formula, space group, theory, mean Bader charge (Ti) [e], mean Bader charge (Mo) [e], mean Bader charge (Co) [e]
Ti₆MoCo intermetallic, I4/mmm, r2SCAN meta-GGA, 0.51, -1.56, -1.51